Simulation summary

formula & space group & method & result \\
\hline
orthorhombic La$_{4}$Ga$_{6}$O$_{15}$ & #46 & r2SCAN & electrons per atom (filled shells, La 5d) 1.1; band centre from the valence band top (filled shells, La 5d) -2.54 eV; electrons per atom (filled shells, La 4f) 0.2; band centre from the valence band top (filled shells, La 4f) -1.78 eV; electrons per atom (filled shells, Ga 4s) 0.5; band centre from the valence band top (filled shells, Ga 4s) -5.48 eV \\
Hf2CoPd & C2/m & r2SCAN & electrons per atom (filled shells, Hf 5d) 3.0; band centre from the Fermi level (filled shells, Hf 5d) -2.40 eV; electrons per atom (filled shells, Co 3d) 7.8; band centre from the Fermi level (filled shells, Co 3d) -2.08 eV; electrons per atom (filled shells, Pd 4d) 9.2; band centre from the Fermi level (filled shells, Pd 4d) -3.85 eV \\
tetragonal Y$_{2}$PtGa$_{8}$ & #123 & r2SCAN & electrons per atom (filled shells, Ga 4p) 1.9; band centre from the Fermi level (filled shells, Ga 4p) -3.65 eV \\
orthorhombic Ti$_{11}$Ir$_{4}$Zn$_{9}$ & #65 & r2SCAN & electrons per atom (filled shells, Ti 3d) 3.1; band centre from the Fermi level (filled shells, Ti 3d) -1.85 eV; electrons per atom (filled shells, Ir 5d) 8.0; band centre from the Fermi level (filled shells, Ir 5d) -3.64 eV; electrons per atom (filled shells, Zn 3d) 9.9; band centre from the Fermi level (filled shells, Zn 3d) -7.26 eV \\
orthorhombic CsHgZnF$_{6}$ & #74 & r2SCAN & electrons per atom (filled shells, Cs 5p) 6.0; band centre from the Fermi level (filled shells, Cs 5p) -5.62 eV; electrons per atom (filled shells, Hg 5d) 9.7; band centre from the Fermi level (filled shells, Hg 5d) -4.67 eV; electrons per atom (filled shells, Zn 3d) 9.8; band centre from the Fermi level (filled shells, Zn 3d) -3.81 eV \\
beta-ThSiO$_{4}$ & - & r2SCAN & electrons per atom (filled shells, Th 6d) 1.3; band centre from the valence band top (filled shells, Th 6d) -3.15 eV; electrons per atom (filled shells, Th 5f) 0.5; band centre from the valence band top (filled shells, Th 5f) -2.05 eV; electrons per atom (filled shells, Si 3p) 0.8; band centre from the valence band top (filled shells, Si 3p) -3.85 eV \\
rhombohedral Y$_{4}$ScIn$_{2}$ & #166 & r2SCAN & electrons per atom (filled shells, In 5p) 2.7; band centre from the Fermi level (filled shells, In 5p) -1.78 eV \\
rhombohedral Mg$_{4}$Ag$_{3}$Sn & #166 & r2SCAN & electrons per atom (filled shells, Ag 4d) 9.9; band centre from the Fermi level (filled shells, Ag 4d) -5.46 eV; electrons per atom (filled shells, Sn 5s) 1.8; band centre from the Fermi level (filled shells, Sn 5s) -7.69 eV; electrons per atom (filled shells, Sn 5p) 4.1; band centre from the Fermi level (filled shells, Sn 5p) -3.01 eV \\
tetragonal Pt$_{5}$AlGe & #123 & r2SCAN & electrons per atom (filled shells, Ge 4p) 2.9; band centre from the Fermi level (filled shells, Ge 4p) -4.47 eV \\
orthorhombic Ba$_{3}$PdSb$_{2}$ & #62 & r²SCAN+rVV10 & electrons per atom (filled shells, Sb 5p) 4.7; band centre from the valence band top (filled shells, Sb 5p) -1.67 eV \\
tetragonal NiBi$_{4}$ & #125 & r²SCAN+rVV10 & electrons per atom (filled shells, Ni 3d) 8.9; band centre from the Fermi level (filled shells, Ni 3d) -1.87 eV; electrons per atom (filled shells, Bi 6s) 1.9; band centre from the Fermi level (filled shells, Bi 6s) -10.98 eV; electrons per atom (filled shells, Bi 6p) 3.1; band centre from the Fermi level (filled shells, Bi 6p) -3.14 eV \\
cubic Cs$_{2}$PbCdBr$_{6}$ & #225 & r²SCAN+rVV10 & electrons per atom (filled shells, Cs 5p) 6.0; band centre from the valence band top (filled shells, Cs 5p) -7.41 eV; electrons per atom (filled shells, Pb 6s) 2.0; band centre from the valence band top (filled shells, Pb 6s) -6.58 eV; electrons per atom (filled shells, Pb 6p) 1.4; electrons per atom (filled shells, Cd 4d) 10 \\
CeCr3(BO3)4 & R32 & r²SCAN+U & electrons per atom (filled shells, B 2p) 1.0; band centre from the valence band top (filled shells, B 2p) -6.97 eV; electrons per atom (filled shells, O 2p) 4.9; band centre from the valence band top (filled shells, O 2p) -5.33 eV \\
orthorhombic Y$_{3}$Ga$_{2}$Al$_{3}$ & #63 & r2SCAN & electrons per atom (filled shells, Al 3p) 2.2; band centre from the Fermi level (filled shells, Al 3p) -2.71 eV \\
tetragonal La$_{2}$Pd$_{3}$AgAl$_{4}$ & #115 & r2SCAN & electrons per atom (filled shells, Ag 4d) 9.7; band centre from the Fermi level (filled shells, Ag 4d) -5.64 eV; electrons per atom (filled shells, Al 3p) 2.1; band centre from the Fermi level (filled shells, Al 3p) -2.50 eV \\
tetragonal Ba$_{2}$Ag$_{3}$In$_{4}$Sn & #115 & r2SCAN & electrons per atom (filled shells, In 5p) 2.5; band centre from the Fermi level (filled shells, In 5p) -2.29 eV; electrons per atom (filled shells, Sn 5s) 1.4; band centre from the Fermi level (filled shells, Sn 5s) -7.47 eV; electrons per atom (filled shells, Sn 5p) 2.9; band centre from the Fermi level (filled shells, Sn 5p) -2.96 eV \\
tetragonal Zr$_{2}$NiPdCu$_{2}$Ga$_{2}$ & #115 & r2SCAN & electrons per atom (filled shells, Zr 4d) 3.2; band centre from the Fermi level (filled shells, Zr 4d) -2.62 eV; electrons per atom (filled shells, Ni 3d) 8.8; band centre from the Fermi level (filled shells, Ni 3d) -1.93 eV; electrons per atom (filled shells, Pd 4d) 9.2; band centre from the Fermi level (filled shells, Pd 4d) -3.73 eV \\
cubic Rb$_{2}$PdSnBr$_{6}$ & #225 & r²SCAN+rVV10 & electrons per atom (filled shells, Rb 4p) 6.0; band centre from the Fermi level (filled shells, Rb 4p) -11.21 eV; electrons per atom (filled shells, Pd 4d) 9.0; band centre from the Fermi level (filled shells, Pd 4d) -2.47 eV; electrons per atom (filled shells, Sn 5s) 1.7; band centre from the Fermi level (filled shells, Sn 5s) -6.34 eV \\
monoclinic C$_{3}$H$_{8}$CuN$_{2}$O$_{4}$ & #14 & r²SCAN+rVV10 & electrons per atom (filled shells, N 2p) 2.9; band centre from the valence band top (filled shells, N 2p) -7.12 eV; electrons per atom (filled shells, H 1s) 0.6; band centre from the valence band top (filled shells, H 1s) -5.66 eV; electrons per atom (filled shells, Cu 3d) 9.3; band centre from the valence band top (filled shells, Cu 3d) -2.07 eV \\
MgIn4Bi & Cmcm & r2SCAN & electrons per atom (filled shells, In 5s) 1.3; band centre from the Fermi level (filled shells, In 5s) -4.95 eV; electrons per atom (filled shells, In 5p) 2.0; band centre from the Fermi level (filled shells, In 5p) -3.28 eV; electrons per atom (filled shells, Bi 6s) 1.8; band centre from the Fermi level (filled shells, Bi 6s) -10.69 eV \\
tetragonal Sr$_{2}$Zn$_{3}$Al$_{4}$Sn & #115 & r2SCAN & electrons per atom (filled shells, Sn 5p) 3.1; band centre from the Fermi level (filled shells, Sn 5p) -3.62 eV \\
monoclinic CsRb$_{2}$K$_{2}$ReO$_{6}$ & #12 & r2SCAN & electrons per atom (filled shells, Cs 5p) 5.9; band centre from the valence band top (filled shells, Cs 5p) -7.84 eV; electrons per atom (filled shells, Rb 4p) 5.9; band centre from the valence band top (filled shells, Rb 4p) -10.38 eV; electrons per atom (filled shells, K 3p) 6.0; band centre from the valence band top (filled shells, K 3p) -12.18 eV \\
BaUTeO6 & P-31c & r2SCAN & electrons per atom (filled shells, Te 5s) 1.7; band centre from the valence band top (filled shells, Te 5s) -7.80 eV; electrons per atom (filled shells, Te 5p) 1.6; band centre from the valence band top (filled shells, Te 5p) -5.29 eV; electrons per atom (filled shells, O 2p) 4.8; band centre from the valence band top (filled shells, O 2p) -2.77 eV \\
GeP2 & Pa-3 & r2SCAN & electrons per atom (filled shells, Ge 4s) 1.4; band centre from the Fermi level (filled shells, Ge 4s) -9.21 eV; electrons per atom (filled shells, Ge 4p) 2.4; band centre from the Fermi level (filled shells, Ge 4p) -5.49 eV; electrons per atom (filled shells, P 3p) 3.5; band centre from the Fermi level (filled shells, P 3p) -4.05 eV \\